{"formula": "cubic ReTlBa2O6", "sg": "Fm-3m, no. 225", "xc": "vdW-DF-C09", "remark": "doubtful: it includes the strain energy of another functional's geometry", "ΔEf [eV atom⁻¹]": -2.25}
{"formula": "monoclinic Cu5Mo", "sg": "Cm, no. 8", "xc": "PET-OMat-S (machine-learned potential)", "ΔEf [eV atom⁻¹]": 0.19}
{"formula": "cubic CrSi", "sg": "F-43m, no. 216", "xc": "AM05", "ΔEf [eV atom⁻¹]": 1.20, "experiment": "CrSi (P213): formation enthalpy -53.3 kJ/mol (298 K, Knudsen effusion mass spectrometry)"}
{"formula": "trigonal NiCoK2O4", "sg": "P-3m1, no. 164", "xc": "DFT-PBE", "ΔEf [eV atom⁻¹]": -1.07}
{"formula": "Ti3VO8", "sg": "Cmmm", "case": "started as Cmmm (form 1)", "xc": "DFT-PBE", "remark": "doubtful: it includes the strain energy of another functional's geometry", "ΔEf [eV atom⁻¹]": -2.83}
{"formula": "δ-HAlO2", "sg": "Pmn21, no. 31", "xc": "revPBE", "remark": "doubtful: it includes the strain energy of another functional's geometry", "ΔEf [eV atom⁻¹]": -2.09, "experiment": "HAlO2 (boehmite, Cmcm): formation enthalpy -2.582 eV/atom (298.15 K)"}
{"formula": "V2NbCN2", "sg": "Immm", "xc": "PET-MAD-S 1.6 (machine-learned potential)", "ΔEf [eV atom⁻¹]": -0.98}
{"formula": "rhombohedral GaAlS3", "sg": "R32, no. 155", "xc": "DFT-PBEsol", "ΔEf [eV atom⁻¹]": -0.83}
{"formula": "trigonal In2GaN2As", "sg": "P3m1, no. 156", "xc": "DFT-PBE", "ΔEf [eV atom⁻¹]": 0.02}
{"formula": "rhombohedral V2RuBiO6", "sg": "R3, no. 146", "xc": "DFT-PBEsol", "remark": "not the ground state", "ΔEf [eV atom⁻¹]": -1.61}
{"formula": "La2Sc2PbSi", "sg": "I4mm", "xc": "DFT-r2SCAN", "remark": "doubtful: it includes the strain energy of another functional's geometry", "ΔEf [eV atom⁻¹]": -0.64}
{"formula": "rhombohedral ZrCdAu6Se6", "sg": "R3, no. 146", "xc": "MS2", "remark": "doubtful: it includes the strain energy of another functional's geometry", "ΔEf [eV atom⁻¹]": -0.24}
{"formula": "Y2ScBiO6", "sg": "R3", "xc": "DFT-PBE", "ΔEf [eV atom⁻¹]": -2.87}
{"formula": "monoclinic NiFe7", "sg": "C2/m, no. 12", "xc": "PET-OMat-S (machine-learned potential)", "ΔEf [eV atom⁻¹]": 0.01}
{"formula": "trigonal AlGa2PAs2", "sg": "P3m1, no. 156", "xc": "DFT-r2SCAN", "ΔEf [eV atom⁻¹]": -0.54}
{"formula": "rhombohedral La2GeI2", "sg": "R-3m, no. 166", "xc": "MACE-MPA-0+D3(BJ) (machine-learned potential)", "ΔEf [eV atom⁻¹]": -1.50}
{"formula": "rhombohedral Ni3SO6", "sg": "R3, no. 146", "case": "spins ferromagnetic", "xc": "DFT-r2SCAN", "remark": "doubtful: it includes the strain energy of another functional's geometry", "ΔEf [eV atom⁻¹]": -1.01}
{"formula": "AgZn2InTe4", "sg": "I-42m", "xc": "DFT-PBE", "remark": "doubtful: it includes the strain energy of another functional's geometry", "ΔEf [eV atom⁻¹]": -0.34}
{"formula": "rhombohedral AlScGaInO6", "sg": "R3, no. 146", "xc": "DFT-PBE", "remark": "doubtful: it includes the strain energy of another functional's geometry", "ΔEf [eV atom⁻¹]": -2.39}
{"formula": "β-SnS", "sg": "Cmcm", "xc": "rev-vdW-DF2", "ΔEf [eV atom⁻¹]": -0.59, "experiment": "SnS (Pnma): formation enthalpy -100 kJ/mol (298 K)"}
{"formula": "hexagonal Cu4Zr3Si2", "sg": "P-62m, no. 189", "xc": "DFT-PBE", "remark": "doubtful: it includes the strain energy of another functional's geometry", "ΔEf [eV atom⁻¹]": -0.54}
{"formula": "monoclinic VTaO5", "sg": "P2/m, no. 10", "xc": "DFT-PBE", "remark": "doubtful: it includes the strain energy of another functional's geometry", "ΔEf [eV atom⁻¹]": -2.37}
{"formula": "trigonal MoSnTe4", "sg": "P-3m1, no. 164", "xc": "rev-vdW-DF2", "ΔEf [eV atom⁻¹]": 0.01}
{"formula": "tetragonal Al2NiCo", "sg": "P4/mmm, no. 123", "xc": "DFT-PBE", "ΔEf [eV atom⁻¹]": -0.61}
{"formula": "PtNi3GeSi", "sg": "P3m1", "xc": "DFT-PBE", "remark": "doubtful: it includes the strain energy of another functional's geometry", "ΔEf [eV atom⁻¹]": -0.36}
{"formula": "monoclinic Cr3Na3GeO8", "sg": "P2/m, no. 10", "xc": "DFT-PBEsol", "ΔEf [eV atom⁻¹]": -1.95}
{"formula": "chalcopyrite LiInS2", "sg": "I-42d", "xc": "PBE+D3(BJ)", "remark": "doubtful: it includes the strain energy of another functional's geometry", "ΔEf [eV atom⁻¹]": -1.05}
{"formula": "trigonal MoZrHf2N4", "sg": "P3m1, no. 156", "xc": "r²SCAN+rVV10", "remark": "doubtful: it includes the strain energy of another functional's geometry", "ΔEf [eV atom⁻¹]": -1.29}
{"formula": "tetragonal PbCuBaO4", "sg": "I4mm, no. 107", "xc": "DFT-PBEsol", "ΔEf [eV atom⁻¹]": -1.32}
{"formula": "Ti2SiGe", "sg": "Pmmm", "xc": "TPSS", "remark": "doubtful: it includes the strain energy of another functional's geometry", "ΔEf [eV atom⁻¹]": -0.56}
{"formula": "K2Sn2PSb", "sg": "P3m1", "xc": "DFT-PBE", "ΔEf [eV atom⁻¹]": -0.33}
{"formula": "orthorhombic Al3YLa2O9", "sg": "Cmmm, no. 65", "xc": "DFT-PBE", "ΔEf [eV atom⁻¹]": -3.23}